Computed values

According to HSE06-D3(BJ)//r²SCAN+rVV10, the reaction Zn-O-H* + Sn(NMe2)4 → Zn-O-Sn(NMe2)3* + HNMe2 (next cycle's ligand exchange; following O-H* + ZnMe2 → O-ZnMe* + CH4 and then O-ZnMe* + H2O → O-Zn(OH)* + CH4; the grafted Zn is bonded to one O and one OH of the surface) on α-cristobalite SiO<sub>2</sub>(101) with a single-silanol surface concentration of 4.9 × 10¹⁴ cm⁻² (1.63 nm² cell) (remark: r2SCAN+rVV10 missed its lab check on barriers; the barrier may be largely the molecule's release from another site) has an activation barrier (from the adsorbed state) of 0.44 eV, a transition-state energy (relative to the separated reactants) of -1.38 eV, a reverse barrier (from the adsorbed products) of 0.49 eV and an overall barrier (largest rise from any state to a later one, desorption included) of 0.75 eV. According to HSE06-D3(BJ)//r²SCAN+rVV10, the etch step (*Ge)(*GeH)2Ge(NH2) + H2O(g) → (*Ge)(*GeH)Ge(NH2)(OH) + *GeH2 (H2O breaking the Ge-Ge chain bond) on Ge(110) surface with each topmost Ge atom bonded to one H atom (1.36 nm² cell) (remark: r2SCAN+rVV10 missed its lab check on barriers) has an activation barrier (from the adsorbed state) of 2.37 eV, a transition-state energy (relative to the separated reactants) of 2.02 eV and a reverse barrier of 0.92 eV. At the HSE06-D3(BJ)//r²SCAN+rVV10 with a CCSD(T) cluster correction level, the etch step (*N)3Si(NH2) + HF(g) + H2O(g) → (*N)3SiF + H2O(g) + NH3(g) (HF replacing NH2, with H2O as the proton's relay) on β-Si3N4(10-10) with 4.5 NH2 and 4.5 NH per nm² (1.32 nm² cell) (remark: r2SCAN+rVV10 missed its lab check on barriers; a proton is already shared or passed in the adsorbed state) shows an activation barrier (from the adsorbed state) of 0.86 eV. According to rev-vdW-DF2//r²SCAN+rVV10, the reaction O-SiMe3* + [AlMe2(OiPr)]2 → O-Al2Me3(OiPr)2* + SiMe4 (inhibitor's displacement; following O-H* + SiMe3(NMe2) → O-SiMe3* + HNMe2; the grafted Si is bonded to one O of the surface) on α-phase Al<sub>2</sub>O<sub>3</sub>(0001) surface after hydroxylation, with an areal density of bridging OH of 15.3 nm⁻² (1.37 nm² cell) (remark: not checked against measurements) has an activation barrier (from the adsorbed state) of 3.72 eV, a transition-state energy (relative to the separated reactants) of 2.83 eV, a reverse barrier (from the adsorbed products) of 4.12 eV and an overall barrier (largest rise from any state to a later one, desorption included) of 3.72 eV.